Formula, Symmetry, Case, Method, Remark, Result
YFe2Si2, "I4/mmm, No. 139", -, DFT-PBEsol, -, "density of states within about 0.2 eV of the Fermi level 0.887 states/eV per atom; Drude plasma energy (mean over directions) 3.914 eV; Drude plasma energy (in the basal plane) 3.395 eV; Drude plasma energy (along c) 4.786 eV; resistivity times mean free path, ρλ (mean over directions) 10.88 10⁻¹⁶ Ω m²; resistivity times mean free path, ρλ (in the basal plane) 13.17 10⁻¹⁶ Ω m²"
Hg3ZnS2Se2, "I4/mmm, No. 139", on the lattice of Cd3ZnS2Se2, DFT (LDA), -, density of states within about 0.2 eV of the Fermi level 0.352 states/eV per atom
PbGeNAs, "P3m1, No. 156", -, DFT-PBEsol, -, density of states within about 0.2 eV of the Fermi level 0.335 states/eV per atom
ZrSb2 (zirconium diantimonide), "Fddd, No. 70", -, rSCAN, -, density of states within about 0.2 eV of the Fermi level 0.621 states/eV per atom
HfNbSe4, -, atomically thin sheet, PBEsol+SOC, doubtful, density of states within about 0.2 eV of the Fermi level 0.429 states/eV per atom
Pt3Ni3Pb2, "P-4m2, No. 115", -, DFT-PBEsol, doubtful, density of states within about 0.2 eV of the Fermi level 0.378 states/eV per atom
PtNiSi, "F-43m, No. 216", -, DFT (r2SCAN), -, density of states within about 0.2 eV of the Fermi level 0.603 states/eV per atom; mean Fermi velocity 6.821 10⁵ m/s
MoTe2, -, sheet, DFT-PBEsol, -, density of states within about 0.2 eV of the Fermi level 0.226 states/eV per atom
RuCoRh, "I4mm, No. 107", -, DFT-PBE, -, density of states within about 0.2 eV of the Fermi level 1.287 states/eV per atom; mean Fermi velocity 3.749 10⁵ m/s; spin polarisation near the Fermi level -2.27 %; largest spin moment on one atom 0.832 μB
L12 PdNi3, "Pm-3m, No. 221", -, WC, -, density of states within about 0.2 eV of the Fermi level 1.618 states/eV per atom; mean Fermi velocity 2.628 10⁵ m/s; spin polarisation near the Fermi level -76.65 %; largest spin moment on one atom 0.748 μB
ScInAl2As4, P4/mmm, -, RPBE, -, density of states within about 0.2 eV of the Fermi level 0.313 states/eV per atom
NaCl-type aluminum antimonide, -, -, DFT-PBEsol, -, density of states within about 0.2 eV of the Fermi level 0.566 states/eV per atom; mean Fermi velocity 8.941 10⁵ m/s
SeMoO6, "P4/mmm, No. 123", -, DFT-PBE, -, density of states within about 0.2 eV of the Fermi level 0.520 states/eV per atom
Li3Cu3PAs, "P3m1, No. 156", +1% uniaxial strain along [1-100], RPBE, -, density of states within about 0.2 eV of the Fermi level 0.058 states/eV per atom
CaPd2As2, "I4/mmm, No. 139", -4.5% biaxial strain in the (001) plane, DFT (LDA), -, "density of states within about 0.2 eV of the Fermi level 0.462 states/eV per atom; mean in-plane stress, positive in tension -5.167 GPa"
RuAl (ruthenium aluminide), "P-6m2, No. 187", -, revPBE, -, density of states within about 0.2 eV of the Fermi level 0.560 states/eV per atom; mean Fermi velocity 5.904 10⁵ m/s
PtCuGa, "F-43m, No. 216", on the lattice of PtCuAl, r2SCAN+rVV10, -, density of states within about 0.2 eV of the Fermi level 0.392 states/eV per atom; mean Fermi velocity 9.652 10⁵ m/s
CaPI, "Fmmm, No. 69", -, DFT-PBE, -, density of states within about 0.2 eV of the Fermi level 0.667 states/eV per atom
YbSi, Cmcm, -0.8% uniaxial strain along [100], r2SCAN+D3(BJ), -, "density of states within about 0.2 eV of the Fermi level 0.326 states/eV per atom; mean Fermi velocity 3.916 10⁵ m/s; energy relative to the unstrained cell 0.408 meV/atom; uniaxial stress, positive in tension -0.721 GPa"
ordered Hf0.25Ti0.75Si, "Pm, No. 6", +1.5% biaxial strain in the (001) plane, SCAN, -, density of states within about 0.2 eV of the Fermi level 0.277 states/eV per atom
La2FeScO6, "P4/mmm, No. 123", at 20 GPa, DFT-PBE, -, density of states within about 0.2 eV of the Fermi level 0.348 states/eV per atom; spin polarisation near the Fermi level -79.49 %; largest spin moment on one atom 1.927 μB
Cu3Au-type La3In, -, -, RPBE, -, density of states within about 0.2 eV of the Fermi level 1.533 states/eV per atom
Na4MgAg, "I422, No. 97", -, DFT-PBEsol, -, density of states within about 0.2 eV of the Fermi level 0.427 states/eV per atom
Lu2Pd2Sn, P4/mbm, -, r2SCAN+rVV10, -, density of states within about 0.2 eV of the Fermi level 0.461 states/eV per atom